First-principles data

crystal, symmetry, case, theory, E_vac − EF [eV]
PdCu6(21-37) surface, "R-3m, no. 166", -, r2SCAN, 4.7
La2Zn5Al(1 3 0) surface, "Cmcm, no. 63", -, r²SCAN+rVV10, 3.4
SrPdAl6(0 0 1) surface, "P4/mmm, no. 123", -, r2SCAN, 3.0
HfZr2N, Cmc21, (010) surface, r²SCAN+rVV10, 3.5
CaCu5-type ThNi5(20-21) surface, -, -, r2SCAN, 3.9
AlB2-type MoB2(11-22) surface, -, -, r2SCAN, 4.8
PtZnSn(1 1 0) surface, "F-43m, no. 216", -, r2SCAN, 4.5
WCr2(1 1 6) surface, "I4/mmm, no. 139", -, r2SCAN, 4.1
ScHf3S6(0 0 1) surface, "C2/m, no. 12", -, r²SCAN+rVV10, 3.5
NiAs-type TiAs(10-10) surface, "P6_3/mmc, no. 194", -, r²SCAN+rVV10, 4.8
Zr4AlN2, P63/mmc, (20-21) surface, r2SCAN, 3.6
Laves phase CsBi2(1 1 1) surface, -, -, r²SCAN+rVV10, 2.3
Pt2ZnAl(1 0 3) surface, "P4/mmm, no. 123", -, r2SCAN, 4.7
TiNbRu2, Fm-3m, (221) surface, r²SCAN+rVV10, 4.1
RuPdAl2, P4/mmm, (103) surface, r2SCAN, 4.5
Y2Se(1 3 0) surface, "Cmcm, no. 63", -, r²SCAN+rVV10, 3.2
Ca8Mn3N8(2 0 1) surface, "C2/m, no. 12", -, r2SCAN, 1.8
Sc2InS(10-14) surface, "R-3m, no. 166", -, r2SCAN, 3.4
Nb2W3Mo4(10-11) surface, "P-3m1, no. 164", -, r2SCAN, 3.8
Sc4Pd3In(01-12) surface, "R-3m, no. 166", -, r2SCAN, 3.4
TaCu, P4/nmm, (102) surface, r²SCAN+rVV10, 4.7
Ni5S8(1 0 0) surface, "F-43m, no. 216", nonmagnetic calculation, r²SCAN+rVV10, 5.5
NaTl-type LiIn(3 3 1) surface, -, -, r2SCAN, 3.7
Mg5NbRh6(0 1 0) surface, "Cmmm, no. 65", -, r2SCAN, 4.0